Simulation summary

| Compound | Space group | Case | Functional | Remark | Result |
|---|---|---|---|---|---|
| amorphous SiO2 capped with amorphous HfO2 | - | Hf atom (bonded to 8 O at 2.10 to 2.42 Å; 4.6 Å from the defect's centre; 2.0 Å into the amorphous HfO2 from the interface) at interstitial O (charge +2; 5.4 Å into the amorphous HfO2 from the interface) in a stack | PBEsol ΔSCF on HSE06 geometries | atoms' shifts narrowly missed their lab check; one small model of the interface; includes a wider rearrangement of the stack; the frozen core made Hf's shifts 21% too large in test molecules | core-level Hf 4f binding-energy shift (relative to the same atom without the defect) 0.10 eV; initial-state part of the Hf 4f shift (relative to the same atom without the defect) 0.13 eV; final-state (screening) part of the Hf 4f shift (relative to the same atom without the defect) -0.03 eV |
| film of Hf0.5Zr0.5O2 on SiO2-covered Si(001) | - | Hf atom (bonded to 5 O at 1.91 to 2.21 Å and 1 H at 2.35 Å; bonded to the added H; 2.9 Å into the amorphous Hf0.5Zr0.5O2 from the SiO2/Hf0.5Zr0.5O2 interface nearest the channel's lower face) at interstitial H (charge -1; 4.7 Å into the amorphous Hf0.5Zr0.5O2 from the SiO2/Hf0.5Zr0.5O2 interface nearest the channel's lower face) in a stack | HSE06 ΔSCF | atoms' shifts narrowly missed their lab check; one small model of the interface; a final state kept from drawing electrons into an empty level; the frozen core made Hf's shifts 21% too large in test molecules | core-level Hf 4f binding-energy shift (relative to the mean line inside the amorphous Hf0.5Zr0.5O2 without the defect) -0.10 eV |
| HfZrO4 | #7 | fluorine–tantalum defect pair (F_O–Ta_Hf), polar orthorhombic phase, Hf and Zr in alternate (001) planes, charge -2, on the O site with 2 Hf at 2.13 to 2.25 Å and 2 Zr at 2.13 to 2.26 Å, atom: Hf with 6 O at 2.05 to 2.21 Å and 1 F at 2.18 Å, 2.2 Å from the defect | r2SCAN ΔSCF | such values missed their lab check, which had only other elements; the frozen core may make Hf's shifts 10 to 20% too large; less sure, as charge may have moved towards the hole | core-level Hf 4f binding-energy shift (relative to the perfect crystal) -0.28 eV; final-state (screening) part of the Hf 4f shift (relative to the perfect crystal) -0.15 eV |
| La-doped HfO2/SiO2/Si(001) | - | Hf atom (bonded to 6 O at 2.03 to 2.11 Å; 5.3 Å into the amorphous HfO2 from the SiO2/HfO2 interface nearest the channel's lower face) in a stack | r2SCAN ΔSCF on HSE06 geometries | atoms' shifts narrowly missed their lab check; one small model of the interface; a final state kept from drawing electrons into an empty level; the frozen core made Hf's shifts 21% too large in test molecules | core-level Hf 4f binding-energy shift (relative to the mean line inside the amorphous HfO2) -0.33 eV |
| rhombohedral LaAlO3 | #167 | hafnium–vacancy defect pair (Hf_Al–v_Al), charge -2, atom: Hf with 6 O at 1.96 to 2.03 Å, part of the defect | r2SCAN ΔSCF | such values missed their lab check, which had only other elements; the frozen core may make Hf's shifts 10 to 20% too large | core-level Hf 4f binding-energy shift (relative to Hf on Al's site at charge +1) -0.53 eV; initial-state part of the Hf 4f shift (relative to Hf on Al's site at charge +1) -0.51 eV; final-state (screening) part of the Hf 4f shift (relative to Hf on Al's site at charge +1) -0.02 eV |
| monoclinic HfO2 | #14 | carbon–copper defect pair (C_O–Cu_i), charge -1, on the O site with 4 Hf at 2.14 to 2.25 Å, atom: Hf with 6 O at 2.10 to 2.38 Å, 1 C at 2.16 Å and 1 Cu at 2.57 Å, 2.2 Å from the defect | HSE06 ΔSCF on r2SCAN geometries | such values missed their lab check, which had only other elements; the frozen core may make Hf's shifts 10 to 20% too large | core-level Hf 4f binding-energy shift (relative to the perfect crystal) -1.25 eV |
| amorphous HfO2/monolayer WS2 stack | - | Hf atom (bonded to 6 O at 1.96 to 2.30 Å; 1.9 Å from the defect's centre; 2.2 Å into the amorphous HfO2 from the interface) at an O vacancy (charge +2; 1.1 Å into the amorphous HfO2 from the interface) in a stack | PBEsol ΔSCF on HSE06+D3(BJ) geometries | atoms' shifts narrowly missed their lab check; one small model of the interface; atoms move off their sites; the defect has rebonded away from its first site; the frozen core made Hf's shifts 21% too large in test molecules | core-level Hf 4f binding-energy shift (relative to the mean line inside the amorphous HfO2 without the defect) 0.68 eV; initial-state part of the Hf 4f shift (relative to the mean line inside the amorphous HfO2 without the defect) 0.71 eV; final-state (screening) part of the Hf 4f shift (relative to the mean line inside the amorphous HfO2 without the defect) -0.03 eV |
| W(110)–monoclinic HfO2(010)–W(110) junction with O added at an areal density of 5.6 nm⁻² | - | Hf atom (bonded to 6 O at 2.01 to 2.74 Å and 1 W at 3.22 Å; 2.0 Å from the defect's centre; 2.6 Å into the monoclinic HfO2(010) from the electrode's outer plane) at an O vacancy (1.9 Å into the monoclinic HfO2(010) from the electrode's outer plane) in a stack | r2SCAN ΔSCF | atoms' shifts narrowly missed their lab check; one small model of the interface; a final state screened by an electron from the metal, up to 1 eV under the poorly screened one; the frozen core made Hf's shifts 21% too large in test molecules | core-level Hf 4f binding-energy shift (relative to the same atom without the defect) -0.05 eV |
| alpha-Al2O3 | - | germanium–hafnium defect pair (Ge_Al–Hf_Al), charge -2, atom: Hf with 6 O at 1.98 to 2.21 Å, part of the defect | PBEsol ΔSCF on r2SCAN geometries | such values missed their lab check, which had only other elements; the frozen core may make Hf's shifts 10 to 20% too large; less sure, as charge may have moved towards the hole | core-level Hf 4f binding-energy shift (relative to Hf on Al's site at charge +1) -2.72 eV |
| amorphous InGa3Zn2O8 capped with amorphous HfO2 | - | Hf atom (bonded to 6 O at 2.00 to 2.25 Å; 2.6 Å from the defect's centre; 0.1 Å into the amorphous HfO2 from the interface) at an O vacancy (charge +2; 2.0 Å into the amorphous HfO2 from the interface) in a stack | r2SCAN ΔSCF on HSE06 geometries | atoms' shifts narrowly missed their lab check; one small model of the interface; the frozen core made Hf's shifts 21% too large in test molecules | core-level Hf 4f binding-energy shift (relative to the same atom without the defect) 0.74 eV |
| amorphous In3GaZn2O8 capped with amorphous HfO2 | - | Hf atom (bonded to 7 O at 2.05 to 2.32 Å; bonded to the added O; 3.2 Å into the amorphous HfO2 from the interface) at interstitial O (charge 0; 2.8 Å into the amorphous HfO2 from the interface) in a stack | PBEsol ΔSCF on HSE06 geometries | atoms' shifts narrowly missed their lab check; one small model of the interface; includes a wider rearrangement of the stack; atoms move off their sites; the frozen core made Hf's shifts 21% too large in test molecules | core-level Hf 4f binding-energy shift (relative to the mean line inside the amorphous HfO2 without the defect) 0.36 eV; initial-state part of the Hf 4f shift (relative to the mean line inside the amorphous HfO2 without the defect) 0.42 eV; final-state (screening) part of the Hf 4f shift (relative to the mean line inside the amorphous HfO2 without the defect) -0.06 eV |
| m-HfO2(010) with TiN(001) top and bottom electrodes and 3.7 additional O atoms per nm² | - | Hf atom (bonded to 5 O at 1.94 to 2.25 Å and 1 H at 2.21 Å; bonded to the added H; 3.0 Å into the monoclinic HfO2(010) from the electrode's outer plane) at H on O's site (2.0 Å into the monoclinic HfO2(010) from the electrode's outer plane) in a stack | PBEsol ΔSCF on r2SCAN geometries | atoms' shifts narrowly missed their lab check; one small model of the interface; the frozen core made Hf's shifts 21% too large in test molecules | core-level Hf 4f binding-energy shift (relative to the same atom without the defect) 0.03 eV; initial-state part of the Hf 4f shift (relative to the same atom without the defect) 0.15 eV; final-state (screening) part of the Hf 4f shift (relative to the same atom without the defect) -0.12 eV |